formula  symmetry  method  average DOS within approximately ±0.2 eV of the Fermi level [states/eV per atom]  average Fermi velocity [10⁵ m/s]
LuRu  Pm-3m, no. 221  optB88-vdW  1.022  4.917